Calculated properties

CoFe₃Ta₂ (P6₃/mmc) was studied in EAM (force field), where its lowest Γ-point phonon frequency excluding acoustic modes (imaginary reported as negative) equals 82.70 cm-1.
Within EAM (force field), Mo₂TaTi₂ (R3̄m) is found to have a lowest Γ-point phonon frequency excluding acoustic modes (imaginary reported as negative) of 128.8 cm-1.
Within HSEsol, a (010) film of CoPt3Ni3 (about 7 Å thick (on the ordered crystal's own axes)) is found to have a work function Φ of 5.0 eV.
A Bi dopant on a Se site (site 3 of 3) in barium triselenide (BaSe₃) (Pc) (1 in 24) was studied in rMS-RPBEl (remark: doubtful: it includes the strain energy of another functional's geometry), where its ΔE_sub equals 1.2 eV.